* reaction Ru(C6H6)* + O* → Ru(cyclo[CCHCHCHCHCH])* + OH* on Ru(10-11): RPBE//rev-vdW-DF2 activation barrier from the separately adsorbed reactants 1.46 eV
* reaction Mo(C6H6)2* + O* → Mo(cyclo[CCHCHCHCHCH])(C6H6)* + OH* on Mo(110) precovered with 9.1 O per nm², 1.75 nm² cell: optB88-vdW//rev-vdW-DF2 (remark: the same calculation in rev-vdW-DF2 missed its lab check on clean surfaces' barriers; the barrier may be far too high, as the path may not begin at the reactant's lowest pose) activation barrier from the separately adsorbed reactants 1.71 eV